Within evGW0@r²SCAN, Rb5AgO2Te (#123) is found to have a calculated band gap of 2.7 eV.

FeCoPd4Ni10 (#12) was studied in BEEF-vdW, where its calculated band gap equals 0.0 eV.

6H-ZnS (P63mc) (+2% biaxial strain in the (10-10) plane, other dimensions held) was studied in HSE06, where its calculated band gap equals 3.1 eV. In the lab, unstrained ZnS (6H, P63mc) shows a band gap of 3.84 eV.

Within PBEsol0, BaTiS4 (#15) is found to have a calculated band gap of 3.0 eV.